Within PBEsol, Ag$_2$MgSiS$_4$ [I$\bar{4}$2m, #121] (remark: without LO-TO splitting) is found to have a highest-frequency Γ mode without LO–TO splitting of 496 cm⁻¹.

AuGe$_2$SiP$_4$ [Fmm2, #42] was studied in r2SCAN, where its mean atomic volume equals 20.3 Å³ per atom.

Within PET-OMAD-S (machine-learned potential), Ga3Al4P3As4 [R3m] is found to have a lowest zone-centre optic mode frequency (negative when imaginary) of 37.41 cm⁻¹, a Tr(κ$_L$)/3 at 300 K of 24.85 W/(m·K), a basal-plane (⊥ c) lattice thermal conductivity at T = 300 K of 28.29 W/(m·K), a lattice thermal conductivity parallel to c (300 K) of 17.98 W/(m·K) and a direction-averaged lattice contribution to the thermal conductivity at 300 K with every element isotopically pure of 25.16 W/(m·K).

Within WC, CsLiCdSe2 [I-4m2] is found to have an effective mass of electrons of 0.18 mₑ.

ZnMo$_2$Ti$_3$ [P4/mmm, #123] was studied in TPSS, where its E$_f$ equals -0.14 eV atom⁻¹.

Sn$_3$CoRe$_2$ [Cmmm, #65] (at the lattice parameters of Mn$_2$CoSn$_3$) was studied in r2SCAN, where its mean nearest-neighbor separation equals 2.704 angstrom and its ⟨d$_{NN}$⟩ (Re site, 10-fold coordination) equals 2.741 angstrom.

ordered In$_{0.2}$Ga$_{0.8}$Sb [Imm2, #44] was studied in r2SCAN, where its E$_f$ equals -0.23 eV atom⁻¹.

Bi$_2$PtNiLa$_2$ [P$\bar{4}$m2, #115] was studied in HSE06 (remark: doubtful: it includes the strain energy of another functional's geometry), where its formation energy referenced to the F$\bar{4}$3m phases of LaNiBi and LaPtBi equals 12.53 meV/atom.

Ga$_3$Zn$_3$PdAg$_2$Sr$_3$ [Cm, #8] was studied in vdW-DF2 (remark: doubtful), where its formation energy referenced to the R3m phases of SrPdZnGa and SrAgZnGa equals 5.267 meV/atom.

Within PET-MAD-S 1.6 (machine-learned potential), rubidium carbodiimide (Rb$_2$CN$_2$) [C2/m, #12] is found to have a mean atomic volume of 20.6 Å³ per atom.

Within PBEsol, Ga$_3$InS$_4$Te$_2$ [P1, #1] is found to have an effective mass of electrons of 0.20 mₑ.

Within GW (G0W0@r2SCAN), CdAg$_2$GeTe$_2$Se$_2$ [C2, #5] (+1.5% (100) biaxial strain) is found to have a calculated smallest direct gap of 0.561 eV.